First-principles data

[r2SCAN+rVV10] Re_5/hydroxylated α-Al2O3(0001) with 15.3 μ-OH per nm², minimum-energy configuration found, non-reacted with the surface (remark: this method missed its lab check; rests on an intact structure that is metastable against reacting with the surface): binding energy per atom relative to isolated adatoms (positive = bound) = 3.32 eV, E_detach (one atom to an isolated adatom) = 4.89 eV, energy per metal atom referenced to the bulk phase of the metal = 3.86 eV, cluster binding energy per atom with respect to atoms in vacuum (> 0 if bound) = 4.10 eV, E_3 + E_2 − E_N (adsorbed clusters, N the total number of atoms) = 6.11 eV
[HISS] ordinary Si-O bond near the interface of HfSiO4 with Si(001), 0.1 Å into the Si from interface 1, the upper (001) face of Si against HfSiO4, total charge 0, reaction: Si-O + HF → Si-F + H-O (remark: one path at one site in one model; an end point may not be fully relaxed; not checked against measurements): ΔE = E_final − E_initial = 1.59 eV
[PBEsol ΔSCF on r2SCAN+rVV10 geometries] hydroxylated β-Ga2O3(010), with 5.8 terminal OH and 5.8 bridging OH per nm², surface O atom (bonded to 2 H and Ga; donating an H bond to Br; 0.2 Å below the adsorbate-free surface's top heavy atom) beside reacted HBr (split into Br (on Ga) and H (on O)), coverage 0.73 per nm² (remark: its lab check passed, but had no case like this; other products may be lower): O 1s BE (vs. E_vac of the adsorbate-free surface, one-point calibration to experiment) = 539.14 eV, O 1s binding energy shift relative to the substrate peak = 3.37 eV
[RPBE on r2SCAN geometries] C1 Ta2 [P-3m1], vacancy-mediated migration of zirconium, Ta-substitutional, in a pair with V_Ta, rich limits at Δμ_i = 0 or zero vacancy formation energy, whichever is reached first, without other compounds (remark: the same calculation in r2SCAN missed its lab check; diffusion in real samples may be far faster): activation energy of diffusion with equilibrium vacancies, Ta-rich = 8.27 eV, activation energy of diffusion with equilibrium vacancies, C-rich = 7.28 eV
[optB88-vdW//rev-vdW-DF2] SiH4 adsorbed on Si-terminated Mo3Si(110) precovered with 17.7 F per nm², 1.35 nm² cell (remark: the same calculation in rev-vdW-DF2 missed its lab check on clean surfaces; the surface itself rearranges; it may split as it lands; it binds differently on the clean surface): shift in adsorption energy vs. the clean surface (positive if weaker) = 0.98 eV
[r²SCAN] Mn substituting for W at the coincidence interface of tetragonal WSi2(110) with Si-terminated 3C-SiC(111), substituting on the most open W site, one solute atom per 0.71 nm², matched at 4:9 surface cells, rotated by 0.2°, SiC strained by -1.7% and -2.5% (remark: not checked against measurements; an idealized interface, with no sites tried inside the SiC): bulk-to-segregation-site energy difference for the solute, substitutional in bulk WSi2 as reference (negative = exothermic segregation) = -0.64 eV
[r2SCAN+rVV10] antipolar orthorhombic (Pbca) Hf0.5Zr0.5O2 with La on 6.25% of the cation sites and W on 3.12% of the cation sites, stress-free, one quasi-random Zr15Hf14La2WO64 cell (remark: not checked against measurements): ΔE vs. Pca2_1 = -16.6 meV per formula unit
[transition-state theory with Eckart tunneling on PBE0-D3(BJ)//ωB97X-D3(BJ)] the gas-phase protolysis Pt(MeCp)(CH3)3 + PH3 → Pt(MeCp)(CH3)2(PH2) + CH4 (remark: the same calculation in ωB97M-V missed its lab check on rates): base-10 logarithm of the limiting high-pressure rate constant k_∞ in cm³ molecule⁻¹ s⁻¹ at 100 °C = -33.6, base-10 logarithm of the limiting high-pressure rate constant k_∞ in cm³ molecule⁻¹ s⁻¹ at 200 °C = -29.4, base-10 logarithm of the limiting high-pressure rate constant k_∞ in cm³ molecule⁻¹ s⁻¹ at 300 °C = -26.6, base-10 logarithm of the limiting high-pressure rate constant k_∞ in cm³ molecule⁻¹ s⁻¹ at 400 °C = -24.6